Computed values

| Formula | Space group | Functional | Result |
|---|---|---|---|
| intermetallic CaLa3Ni8 | R3m | r2SCAN meta-GGA | elastic constant (C11) 153 GPa; elastic constant (C12) 87.1 GPa; elastic constant (C13) 82.7 GPa; elastic constant (C33) 157 GPa; elastic constant (C44) 28.8 GPa; elastic constant (C14) -4.2 GPa |
| Gd2OSe2 | Pnma | r2SCAN meta-GGA | elastic constant (C44) 26.5 GPa; elastic constant (C55) 28.8 GPa; elastic constant (C66) 21.2 GPa |
| intermetallic V6Ga2Al | P-1 | r2SCAN meta-GGA | elastic constant (C11) 285 GPa; elastic constant (C12) 110 GPa; elastic constant (C13) 105 GPa; elastic constant (C22) 267 GPa; elastic constant (C23) 121 GPa; elastic constant (C33) 302 GPa |
| CoNi6Rh2 | C2/m | r2SCAN meta-GGA | elastic constant (C11) 366 GPa; elastic constant (C12) 178 GPa; elastic constant (C13) 134 GPa; elastic constant (C22) 292 GPa; elastic constant (C23) 189 GPa; elastic constant (C33) 354 GPa |
| CaCoZn3 | Cmcm | r2SCAN meta-GGA | elastic constant (C44) 12.5 GPa; elastic constant (C55) 31.7 GPa; elastic constant (C66) 40.7 GPa |
| La2Ru2Si | C2/c | r2SCAN meta-GGA | elastic constant (C44) 29.8 GPa; elastic constant (C55) 36.1 GPa; elastic constant (C66) 16.3 GPa; elastic constant (C15) -3.4 GPa; elastic constant (C25) 15.5 GPa; elastic constant (C35) 6.4 GPa |
| intermetallic Mg6Ga5Bi | Cmmm | r2SCAN meta-GGA | elastic constant (C44) 6.9 GPa; elastic constant (C55) 12.9 GPa; elastic constant (C66) 21.1 GPa |
| Bi2Sb3 (bismuth antimonide) | Cm | r2SCAN+rVV10 | elastic constant (C44) 25.2 GPa; elastic constant (C55) 24.9 GPa; elastic constant (C66) 33.0 GPa; elastic constant (C15) 16.4 GPa; elastic constant (C25) -15.7 GPa; elastic constant (C35) 0.2 GPa |
| Sc4MgO | C2/c | r2SCAN meta-GGA | elastic constant (C46) 0.4 GPa |
| intermetallic Ba2Pd3In6 | P-62m | r2SCAN meta-GGA | elastic constant (C11) 87.5 GPa; elastic constant (C12) 48.5 GPa; elastic constant (C13) 37.4 GPa; elastic constant (C33) 80.8 GPa; elastic constant (C44) 15.5 GPa |
| Sr6MnInB6O18 | P-1 | r2SCAN+U | elastic constant (C24) 13.5 GPa; elastic constant (C25) 7.3 GPa; elastic constant (C26) -1.1 GPa; elastic constant (C34) 7.2 GPa; elastic constant (C35) 18.1 GPa; elastic constant (C36) 4.2 GPa |
| Gd2HfO5 (gadolinium hafnium oxide) | Pnma | r2SCAN meta-GGA | elastic constant (C11) 201 GPa; elastic constant (C12) 84.2 GPa; elastic constant (C13) 78.9 GPa; elastic constant (C22) 233 GPa; elastic constant (C23) 98.8 GPa; elastic constant (C33) 211 GPa |